{"formula": "CuTaS3", "sg": "Pnma", "case": "(001) surface, 5.8 Å film", "xc": "GGA-PBEsol", "CBM depth below vacuum [eV]": 5.1}
{"formula": "ZnHgTi2O4Cl4", "case": "sheet", "xc": "LDA", "remark": "doubtful", "CBM depth below vacuum [eV]": 5.7}